Computed values

compound, symmetry, theory, result
ZnInAsTe, R3m, r2SCAN+rVV10, max. AOFM for longitudinal acoustic waves 79.70 10⁻¹⁵ s³/kg; maximum Brillouin figure of merit n⁷p²/(ρv) 2074.4 10⁻⁹ m² s/kg; pressure dependence of the mean index of refraction d⟨n⟩/dP -30.05 10⁻³ per GPa; highest photoelastic stress coefficient 21.03 per TPa
K2AlF5, P4/mmm, r2SCAN+rVV10, max. AOFM for longitudinal acoustic waves 2.23 10⁻¹⁵ s³/kg; maximum Brillouin figure of merit n⁷p²/(ρv) 45.9 10⁻⁹ m² s/kg; pressure dependence of the mean index of refraction d⟨n⟩/dP 8.60 10⁻³ per GPa; highest photoelastic stress coefficient 2.25 per TPa
Ag2W2O7, P-1, r2SCAN+rVV10, max. AOFM for longitudinal acoustic waves 61.27 10⁻¹⁵ s³/kg; maximum Brillouin figure of merit n⁷p²/(ρv) 1309 10⁻⁹ m² s/kg; pressure dependence of the mean index of refraction d⟨n⟩/dP 22.20 10⁻³ per GPa; highest photoelastic stress coefficient 23.49 per TPa
beta-Ag2MoO4, -, r²SCAN, max. AOFM for longitudinal acoustic waves 35.43 10⁻¹⁵ s³/kg; maximum Brillouin figure of merit n⁷p²/(ρv) 626.6 10⁻⁹ m² s/kg; pressure dependence of the mean index of refraction d⟨n⟩/dP 15.75 10⁻³ per GPa; highest photoelastic stress coefficient 41.45 per TPa
ordered In1.5Ga0.5O3, R-3, r2SCAN+rVV10, max. AOFM for longitudinal acoustic waves 2.52 10⁻¹⁵ s³/kg; maximum Brillouin figure of merit n⁷p²/(ρv) 115.1 10⁻⁹ m² s/kg; pressure dependence of the mean index of refraction d⟨n⟩/dP -4.12 10⁻³ per GPa; highest photoelastic stress coefficient 4.02 per TPa
Cu2CdSiTe2Se2, Fmm2, r2SCAN+rVV10, max. AOFM for longitudinal acoustic waves 51.83 10⁻¹⁵ s³/kg; maximum Brillouin figure of merit n⁷p²/(ρv) 1413 10⁻⁹ m² s/kg; pressure dependence of the mean index of refraction d⟨n⟩/dP -11.54 10⁻³ per GPa; highest photoelastic stress coefficient 62.6 per TPa
Ca4Bi2O9, P-3c1, r2SCAN+rVV10, max. AOFM for longitudinal acoustic waves 0.54 10⁻¹⁵ s³/kg; maximum Brillouin figure of merit n⁷p²/(ρv) 23.9 10⁻⁹ m² s/kg; pressure dependence of the mean index of refraction d⟨n⟩/dP -0.62 10⁻³ per GPa; highest photoelastic stress coefficient 5.87 per TPa
SrMg2Sb2, P-3m1, r2SCAN+rVV10, max. AOFM for longitudinal acoustic waves 7.99 10⁻¹⁵ s³/kg; maximum Brillouin figure of merit n⁷p²/(ρv) 246 10⁻⁹ m² s/kg; pressure dependence of the mean index of refraction d⟨n⟩/dP 2.46 10⁻³ per GPa; highest photoelastic stress coefficient 23.5 per TPa
Li2SiS3, Cmc2_1, r2SCAN+rVV10, max. AOFM for longitudinal acoustic waves 4.32 10⁻¹⁵ s³/kg; maximum Brillouin figure of merit n⁷p²/(ρv) 319.4 10⁻⁹ m² s/kg; pressure dependence of the mean index of refraction d⟨n⟩/dP 12.84 10⁻³ per GPa; highest photoelastic stress coefficient 6.40 per TPa
Li2CdGeS4, Pmn21, r2SCAN+rVV10, max. AOFM for longitudinal acoustic waves 9.53 10⁻¹⁵ s³/kg; maximum Brillouin figure of merit n⁷p²/(ρv) 303 10⁻⁹ m² s/kg; pressure dependence of the mean index of refraction d⟨n⟩/dP 11.18 10⁻³ per GPa; highest photoelastic stress coefficient 13.51 per TPa
ordered CuGa0.5Al0.5Te2, I-4, r2SCAN+rVV10, max. AOFM for longitudinal acoustic waves 56.10 10⁻¹⁵ s³/kg; maximum Brillouin figure of merit n⁷p²/(ρv) 167 10⁻⁹ m² s/kg; pressure dependence of the mean index of refraction d⟨n⟩/dP -13.78 10⁻³ per GPa; highest photoelastic stress coefficient 42.68 per TPa
K2LiInF6, Fm-3m, r²SCAN, max. AOFM for longitudinal acoustic waves 0.80 10⁻¹⁵ s³/kg; maximum Brillouin figure of merit n⁷p²/(ρv) 26.5 10⁻⁹ m² s/kg; pressure dependence of the mean index of refraction d⟨n⟩/dP 4.80 10⁻³ per GPa; highest photoelastic stress coefficient 1.89 per TPa
CuZn2AlS4, I-42m, r2SCAN+rVV10, max. AOFM for longitudinal acoustic waves 1.69 10⁻¹⁵ s³/kg; maximum Brillouin figure of merit n⁷p²/(ρv) 140.7 10⁻⁹ m² s/kg; pressure dependence of the mean index of refraction d⟨n⟩/dP 1.55 10⁻³ per GPa; highest photoelastic stress coefficient 20.58 per TPa
ordered ZnTe0.25Se0.75, P-43m, r2SCAN+rVV10, max. AOFM for longitudinal acoustic waves 6.73 10⁻¹⁵ s³/kg; maximum Brillouin figure of merit n⁷p²/(ρv) 18.1 10⁻⁹ m² s/kg; pressure dependence of the mean index of refraction d⟨n⟩/dP -3.18 10⁻³ per GPa; highest photoelastic stress coefficient 23.6 per TPa
RbSH, P2_1/m, r2SCAN+rVV10, max. AOFM for longitudinal acoustic waves 24.84 10⁻¹⁵ s³/kg; maximum Brillouin figure of merit n⁷p²/(ρv) 251.6 10⁻⁹ m² s/kg; pressure dependence of the mean index of refraction d⟨n⟩/dP 31.18 10⁻³ per GPa
NaCl-type SrO, -, r²SCAN, max. AOFM for longitudinal acoustic waves 0.47 10⁻¹⁵ s³/kg; maximum Brillouin figure of merit n⁷p²/(ρv) 30.0 10⁻⁹ m² s/kg; pressure dependence of the mean index of refraction d⟨n⟩/dP 1.29 10⁻³ per GPa; highest photoelastic stress coefficient 3.74 per TPa
CaCd7Te8, F-43m, r2SCAN+rVV10, max. AOFM for longitudinal acoustic waves 14.58 10⁻¹⁵ s³/kg; maximum Brillouin figure of merit n⁷p²/(ρv) 0.2 10⁻⁹ m² s/kg; pressure dependence of the mean index of refraction d⟨n⟩/dP -5.75 10⁻³ per GPa; highest photoelastic stress coefficient 58.63 per TPa
Y3Sc2Al3O12, Ia-3d, r2SCAN+rVV10, max. AOFM for longitudinal acoustic waves 0.11 10⁻¹⁵ s³/kg; maximum Brillouin figure of merit n⁷p²/(ρv) 13.4 10⁻⁹ m² s/kg; pressure dependence of the mean index of refraction d⟨n⟩/dP 0.32 10⁻³ per GPa; highest photoelastic stress coefficient 2.28 per TPa
HfOS, P213, r2SCAN+rVV10, max. AOFM for longitudinal acoustic waves 2.29 10⁻¹⁵ s³/kg; maximum Brillouin figure of merit n⁷p²/(ρv) 110.1 10⁻⁹ m² s/kg; pressure dependence of the mean index of refraction d⟨n⟩/dP 3.19 10⁻³ per GPa; highest photoelastic stress coefficient 4.60 per TPa
Li2BaSiS4, I-42m, r2SCAN+rVV10, max. AOFM for longitudinal acoustic waves 6.17 10⁻¹⁵ s³/kg; maximum Brillouin figure of merit n⁷p²/(ρv) 339.7 10⁻⁹ m² s/kg; pressure dependence of the mean index of refraction d⟨n⟩/dP 12.91 10⁻³ per GPa; highest photoelastic stress coefficient 10.1 per TPa
MgCd2Te3, Cc, r2SCAN+rVV10, max. AOFM for longitudinal acoustic waves 8.76 10⁻¹⁵ s³/kg; maximum Brillouin figure of merit n⁷p²/(ρv) 24.8 10⁻⁹ m² s/kg; pressure dependence of the mean index of refraction d⟨n⟩/dP -2.53 10⁻³ per GPa; highest photoelastic stress coefficient 46.2 per TPa
Bi6TeO12, R-3, r2SCAN+rVV10, max. AOFM for longitudinal acoustic waves 28.00 10⁻¹⁵ s³/kg; maximum Brillouin figure of merit n⁷p²/(ρv) 577.5 10⁻⁹ m² s/kg; pressure dependence of the mean index of refraction d⟨n⟩/dP 10.79 10⁻³ per GPa; highest photoelastic stress coefficient 54.26 per TPa
Mg3Nb6O11, P-3m1, r2SCAN+rVV10, max. AOFM for longitudinal acoustic waves 5.70 10⁻¹⁵ s³/kg; maximum Brillouin figure of merit n⁷p²/(ρv) 121 10⁻⁹ m² s/kg; pressure dependence of the mean index of refraction d⟨n⟩/dP 2.27 10⁻³ per GPa; highest photoelastic stress coefficient 8.07 per TPa
Na3PO4, Pmn2_1, r2SCAN+rVV10, max. AOFM for longitudinal acoustic waves 0.33 10⁻¹⁵ s³/kg; maximum Brillouin figure of merit n⁷p²/(ρv) 17.0 10⁻⁹ m² s/kg; pressure dependence of the mean index of refraction d⟨n⟩/dP 2.61 10⁻³ per GPa; highest photoelastic stress coefficient 1.96 per TPa
ordered Ba1.5Sr0.5CaWO6, P1, r2SCAN+rVV10, max. AOFM for longitudinal acoustic waves 1.56 10⁻¹⁵ s³/kg; maximum Brillouin figure of merit n⁷p²/(ρv) 102 10⁻⁹ m² s/kg; pressure dependence of the mean index of refraction d⟨n⟩/dP 2.34 10⁻³ per GPa
chalcopyrite ZnSiAs2, -, r2SCAN+rVV10, max. AOFM for longitudinal acoustic waves 43.10 10⁻¹⁵ s³/kg; maximum Brillouin figure of merit n⁷p²/(ρv) 183.2 10⁻⁹ m² s/kg; pressure dependence of the mean index of refraction d⟨n⟩/dP -12.59 10⁻³ per GPa; highest photoelastic stress coefficient 29.9 per TPa
Cu2SiSe3, Cc, r2SCAN+rVV10, max. AOFM for longitudinal acoustic waves 295.92 10⁻¹⁵ s³/kg; maximum Brillouin figure of merit n⁷p²/(ρv) 1488 10⁻⁹ m² s/kg; pressure dependence of the mean index of refraction d⟨n⟩/dP -16.31 10⁻³ per GPa; highest photoelastic stress coefficient 68.8 per TPa
Ag2CdGeSeS3, Cm, r2SCAN+rVV10, max. AOFM for longitudinal acoustic waves 32.22 10⁻¹⁵ s³/kg; maximum Brillouin figure of merit n⁷p²/(ρv) 663.4 10⁻⁹ m² s/kg; pressure dependence of the mean index of refraction d⟨n⟩/dP -1.01 10⁻³ per GPa; highest photoelastic stress coefficient 76.7 per TPa
SmLuO3, Pnma, r2SCAN+rVV10, max. AOFM for longitudinal acoustic waves 1.07 10⁻¹⁵ s³/kg; maximum Brillouin figure of merit n⁷p²/(ρv) 52.6 10⁻⁹ m² s/kg; pressure dependence of the mean index of refraction d⟨n⟩/dP 1.52 10⁻³ per GPa; highest photoelastic stress coefficient 4.64 per TPa
Pb2B2O5, P1, r2SCAN+rVV10, max. AOFM for longitudinal acoustic waves 31.53 10⁻¹⁵ s³/kg; maximum Brillouin figure of merit n⁷p²/(ρv) 540 10⁻⁹ m² s/kg; pressure dependence of the mean index of refraction d⟨n⟩/dP 17.27 10⁻³ per GPa; highest photoelastic stress coefficient 15.04 per TPa
double perovskite Sr2YNbO6, -, r2SCAN+rVV10, max. AOFM for longitudinal acoustic waves 0.30 10⁻¹⁵ s³/kg; maximum Brillouin figure of merit n⁷p²/(ρv) 28.0 10⁻⁹ m² s/kg; pressure dependence of the mean index of refraction d⟨n⟩/dP 0.65 10⁻³ per GPa; highest photoelastic stress coefficient 4.69 per TPa
chalcopyrite CuGaTe2, I-42d, r2SCAN+rVV10, max. AOFM for longitudinal acoustic waves 117.49 10⁻¹⁵ s³/kg; maximum Brillouin figure of merit n⁷p²/(ρv) 1474 10⁻⁹ m² s/kg; pressure dependence of the mean index of refraction d⟨n⟩/dP -26.71 10⁻³ per GPa; highest photoelastic stress coefficient 36.95 per TPa